## CaOCl [C2/m], sheet, 1 layer
r²SCAN+D3(BJ)-ATM results
EA: 4.2 eV

## WMo2VSe8 [P3m1, #156], neutral Se_i, 36-site supercell
HSE results
DOS within ~0.4 eV of E_F: 0.068 states/eV per atom
spin polarization near the Fermi level: 27.27 %
total spin magnetic moment of the cell: 3.048 Bohr magnetons
largest local spin magnetic moment μ_spin: 1.269 Bohr magnetons

## Ba3SrCu2As2O2 [Pm, #6]
HSE results
avg. distance from Ba to its 2 NNs: 2.738 Å
avg. distance from Sr to its 2 NNs: 2.701 Å

## La2RhAu3Zn4 [P-4m2], neutral Rh-on-Au antisite (4-fold site), 30-atom cell
r²SCAN results
DOS within ~0.4 eV of E_F: 0.539 states/eV per atom

## PdCo2AuIn6 [Pm, #6]
r²SCAN results
volume per atom: 19 A^3/atom

## Pb7SnS8 [P4/mmm, #123], As_S (site 3 of 4), substitution level 1/16
HSE results
calculated E_LUMO − E_HOMO: 0.000 eV

## ZrSn2Se6 [P-3m1, #164], neutral Se_i, 36-atom supercell, referenced to the pure elements
HSE06+D3(BJ) results
remark: doubtful: it includes the strain energy of another functional's geometry
E_form: 1.4 eV

## IrCo [P-3m1], (10-11) surface, 6.6 Å film
r²SCAN results
surface formation energy: 2.8 J/m2

## HfRhPtAl [I-4m2, #119], Si_Al, substitution level 1/8
HSE results
ΔE_sub: 1.1 eV

## Ti2Rh6B [Fm-3m], (111) surface, 13.5 Å film
HSE results
DOS within ~0.2 eV of E_F: 0.589 states/eV per atom

## Ag3NO3Se [R3c, #161], Au_Ag, substitution level 1/12
r²SCAN results
unit-cell edge length a: 8.431 Å
c-axis lattice parameter: 11.69 Å
mean dopant-site bond length (CN = 2): 2.048 Å
atomic volume change ΔΩ/Ω_0: 0.810 %

## (110)-oriented MgZrPdAg surface [F-43m, #216], 9.3 Å thick film
HSE results
DOS within ~0.2 eV of E_F: 0.500 states/eV per atom

## (101)-oriented K2SCl4Br2 surface [I4/m, #87], 5.7 Å thick film
MS1 results
calculated bandgap: 2.5 eV

## Mg2Cd3S5 [I-4m2, #119]
HSE results
unit-cell edge length a: 4.104 Å
c-axis lattice parameter: 28.88 Å
volumetric mass density: 3.729 g/cc
⟨d_NN⟩: 2.491 Å
closest atom–atom distance: 2.456 Å

## monoclinic TaTe2 [C2/m, #12], Sb_Te (site 3 of 3), substitution level 1/18
HSE06+D3(BJ) results
DOS within ~0.4 eV of E_F: 0.278 states/eV per atom

## TaNbN2 [P321, #150], neutral V_N (next to 3 Nb and 2 Ta), 36-atom supercell, referenced to the pure elements
PET-OMat-S (machine-learned potential) results
E_form: 2.6 eV

## BeZnGe2N4 [I-4, #82], Pb_Ge (site 2 of 2), substitution level 1/10
HSE results
remark: doubtful: it includes the strain energy of another functional's geometry
ΔE_sub: 3.5 eV

## Nb5B2As [Fmmm], neutral N interstitial, 32-atom cell, from the pure elements
r²SCAN+SOC results
E_form: -0.3 eV

## Ti3Co2 [P4/mmm, #123]
r²SCAN results
formation energy from the elements: -0.3 eV per atom

## Rb4KNaSb2 [P-6m2, #187]
r²SCAN results
unit-cell edge length a: 5.975 Å
c-axis lattice parameter: 11.47 Å

## TaMo2SnS8 [P-6m2, #187], neutral V_Mo, 36-atom supercell, referenced to the pure elements
PET-OMAD-S (machine-learned potential) results
remark: doubtful: it includes the strain energy of another functional's geometry
E_form: 6.0 eV

## Sc8C2Bi3Pb [Amm2, #38]
GGA-PBEsol results
remark: doubtful: it relaxed to a cell whose proportions differ from the given one's by over 8%
formation energy from the elements: -0.8 eV per atom

## (010)-oriented La3Ni4Ga2 surface [C2/m, #12], 6.3 Å thick film
r²SCAN results
DOS within ~0.2 eV of E_F: 0.786 states/eV per atom

## AuCuSn3 [P-1], neutral Sn vacancy (5-fold site), 30-atom cell, from the pure elements
SevenNet-0 (machine-learned potential) results
E_form: 0.4 eV